clean MgO(100) after replacing O with 2 F at 2.8 nm⁻², recoil ejection of MgF from the surface, kick along the outward normal to the group MgF as a whole with ligands that it shared with its neighbours, which has 3 Mg-F and 1 F-Mg bonds to the surface and whose Mg is outermost, 1.41 nm² cell at 0 K, one trajectory after a recoil of 15.66 eV by r²SCAN molecular dynamics → maximum substrate atom displacement at the moment of MgF escape 1.23 Å
initially bare TiN(100), then modified (N replaced by 3 F: 2.8 per nm²), recoil ejection of TiF4 from the surface, kick along the outward normal to the group TiF4 as a whole with ligands that it shared with its neighbours, which has 1 Ti-N and 4 F-Ti bonds to the surface and whose Ti lies 0.20 Å below the highest atom, 0.71 nm² cell at 0 K, one trajectory after a recoil of 9.062 eV by r²SCAN molecular dynamics → maximum substrate atom displacement at the moment of TiF4 escape 0.33 Å